First-principles data

alpha-BeO, beryllium-site boron (BBe), net spin 0 μB at charge +1 and 1 μB at charge 0; HISS (remark: one charge is never the lowest (negative U); one vibration describes it poorly; from an extrapolated curve; such values missed their lab check); Huang–Rhys S of the final charge state 0 after a vertical transition at the geometry of charge state +1 50
monoclinic HfO2 (P2_1/c), hydrogen–niobium complex (H_i–Nb_Hf), net spin 1 μB at charge +1 and 0 μB at charge 0, in a metastable form at charge +1; HSE06 hybrid DFT (remark: a lower electronic state was found; one vibration describes it poorly; such values missed their lab check); Huang–Rhys S of the final charge state +1 after a vertical transition at the geometry of charge state 0 32; accepting-mode phonon energy ħΩ for charge state +1, along the +1/0 configuration coordinate 89 meV; Huang–Rhys S of the final charge state 0 after a vertical transition at the geometry of charge state +1 30; accepting-mode phonon energy ħΩ for charge state 0, along the +1/0 configuration coordinate 78 meV
Cu2O (copper oxide) (Pn-3m), copper-site magnesium (MgCu), net spin 1 μB at charge 0 and 0 μB at charge -1, in a metastable form at charge -1; HISS (remark: it has rearranged away from the named sites; one vibration describes it poorly; from an extrapolated curve; such values missed their lab check); Huang–Rhys S of the final charge state -1 after a vertical transition at the geometry of charge state 0 64
zinc blende GaSb, antimony vacancy (VSb), net spin 1 μB at charge 0 and 0 μB at charge -1; HSE06 hybrid DFT (remark: one charge is never the lowest (negative U); the same atoms are lower as another defect; one vibration describes it poorly; from an extrapolated curve; such values missed their lab check); Huang–Rhys S of the final charge state 0 after a vertical transition at the geometry of charge state -1 51
cubic Sc2O3 (Ia-3), interstitial H, net spin 0 μB at charge +1 and 1 μB at charge 0; HISS (remark: one charge is never the lowest (negative U); one vibration describes it poorly; such values missed their lab check); Huang–Rhys S of the final charge state +1 after a vertical transition at the geometry of charge state 0 57; accepting-mode phonon energy ħΩ for charge state +1, along the +1/0 configuration coordinate 101 meV; accepting-mode phonon energy ħΩ for charge state 0, along the +1/0 configuration coordinate 69 meV
fluorite CaF2, hydrogen interstitial (H_i), net spin 0 μB at charge +1 and 1 μB at charge 0; r2SCAN meta-GGA (remark: one charge is never the lowest (negative U); one vibration describes it poorly; from an extrapolated curve; such values missed their lab check); Huang–Rhys S of the final charge state 0 after a vertical transition at the geometry of charge state +1 150
α-quartz SiO2 (P3_221), hydrogen–vacancy complex (H_i–V_O), net spin 1 μB at charge 0 and 0 μB at charge -1, in a metastable form at charge 0; r2SCAN meta-GGA (remark: one charge is never the lowest (negative U); one vibration describes it poorly; such values missed their lab check); Huang–Rhys S of the final charge state 0 after a vertical transition at the geometry of charge state -1 60; accepting-mode phonon energy ħΩ for charge state 0, along the 0/-1 configuration coordinate 30 meV; Huang–Rhys S of the final charge state -1 after a vertical transition at the geometry of charge state 0 61; accepting-mode phonon energy ħΩ for charge state -1, along the 0/-1 configuration coordinate 39 meV; luminescence band width at 0 K for capture of a hole by the defect with charge -1 0.53 eV
wurtzite AlN (P6_3mc), aluminum-site carbon (CAl), net spin 0 μB at charge -1 and 1 μB at charge -2, in a metastable form at charge -1; r2SCAN meta-GGA (remark: it has rearranged away from the named sites; one charge is never the lowest (negative U); one vibration describes it poorly; such values missed their lab check); Huang–Rhys S of the final charge state -1 after a vertical transition at the geometry of charge state -2 22; accepting-mode phonon energy ħΩ for charge state -1, along the -1/-2 configuration coordinate 64 meV; accepting-mode phonon energy ħΩ for charge state -2, along the -1/-2 configuration coordinate 40 meV; luminescence band width at 0 K for capture of a hole by the defect with charge -2 0.39 eV
cubic Y2O3, yttrium-site nickel (NiY), on the Y site with 6 O neighbours at a mean 2.28 Å, net spin 2 μB at charge -1 and 1 μB at charge -2, in a metastable form at charge -1; DD-r2SCAN (remark: one vibration describes it poorly; from an extrapolated curve; such values missed their lab check); Huang–Rhys S of the final charge state -2 after a vertical transition at the geometry of charge state -1 85
zinc blende CdTe, cadmium vacancy (VCd), net spin 0 μB at charge 0 and 1 μB at charge -1; HSE06 hybrid DFT (remark: one charge is never the lowest (negative U); one vibration describes it poorly; from an extrapolated curve; such values missed their lab check); Huang–Rhys S of the final charge state 0 after a vertical transition at the geometry of charge state -1 61; Huang–Rhys S of the final charge state -1 after a vertical transition at the geometry of charge state 0 100
beta-Si3N4 (P6_3/m), silicon-site technetium (TcSi), net spin 2 μB at charge -3 and 3 μB at charge -4, in a metastable form at charge -3; r2SCAN meta-GGA (remark: one charge is never the lowest (negative U); an unsure charge correction; one vibration describes it poorly; such values missed their lab check); Huang–Rhys S of the final charge state -3 after a vertical transition at the geometry of charge state -4 22; accepting-mode phonon energy ħΩ for charge state -3, along the -3/-4 configuration coordinate 50 meV; Huang–Rhys S of the final charge state -4 after a vertical transition at the geometry of charge state -3 17; accepting-mode phonon energy ħΩ for charge state -4, along the -3/-4 configuration coordinate 55 meV; full width at half maximum of the emission band at 0 K for electron capture at charge -3 0.43 eV; luminescence band width at 0 K for capture of a hole by the defect with charge -4 0.43 eV
zincite (ZnO), vacancy–nitrogen complex (VZn–NO), net spin 1 μB at charge +2 and 2 μB at charge +1; DD-r2SCAN (remark: one charge is never the lowest (negative U); the same atoms are lower as another defect; it has rearranged away from the named sites; one vibration describes it poorly; from an extrapolated curve; such values missed their lab check); Huang–Rhys S of the final charge state +2 after a vertical transition at the geometry of charge state +1 46; Huang–Rhys S of the final charge state +1 after a vertical transition at the geometry of charge state +2 150
hexagonal La2O3, lanthanum-site nickel (NiLa), net spin 2 μB at charge -1 and 1 μB at charge -2, in a metastable form at charge -2; HISS (remark: it has rearranged away from the named sites; one vibration describes it poorly; such values missed their lab check); Huang–Rhys S of the final charge state -1 after a vertical transition at the geometry of charge state -2 44; accepting-mode phonon energy ħΩ for charge state -1, along the -1/-2 configuration coordinate 31 meV; Huang–Rhys S of the final charge state -2 after a vertical transition at the geometry of charge state -1 83; accepting-mode phonon energy ħΩ for charge state -2, along the -1/-2 configuration coordinate 18 meV
c-Si, interstitial silicon (Si_i), net spin 1 μB at charge +1 and 0 μB at charge 0, in a metastable form at charge +1; HSE06 hybrid DFT (remark: one charge is never the lowest (negative U); one vibration describes it poorly; such values missed their lab check); Huang–Rhys S of the final charge state +1 after a vertical transition at the geometry of charge state 0 25; accepting-mode phonon energy ħΩ for charge state +1, along the +1/0 configuration coordinate 12 meV; Huang–Rhys S of the final charge state 0 after a vertical transition at the geometry of charge state +1 27; accepting-mode phonon energy ħΩ for charge state 0, along the +1/0 configuration coordinate 17 meV; full width at half maximum of the emission band at 0 K for electron capture at charge +1 0.14 eV
beta-Ga2O3 (C2/m), N on O's site next to a vacancy of Ga, on the Ga site with 4 O neighbours at a mean 1.84 Å and the O site with 3 Ga neighbours at a mean 1.87 Å, net spin 1 μB at charge +1 and 2 μB at charge 0, in a metastable form at charge +1; HSE06 hybrid DFT (remark: it has rearranged away from the named sites; the same atoms are lower as another defect; one charge is never the lowest (negative U); one vibration describes it poorly; from an extrapolated curve; such values missed their lab check); Huang–Rhys S of the final charge state 0 after a vertical transition at the geometry of charge state +1 82
rhombohedral AlLaO3 (R-3c), aluminum vacancy (VAl), net spin 0 μB at charge -1 and 1 μB at charge -2; r2SCAN meta-GGA (remark: one charge is never the lowest (negative U); the spin is unsure; one vibration describes it poorly; from an extrapolated curve; such values missed their lab check); Huang–Rhys S of the final charge state -1 after a vertical transition at the geometry of charge state -2 9.6; Huang–Rhys S of the final charge state -2 after a vertical transition at the geometry of charge state -1 130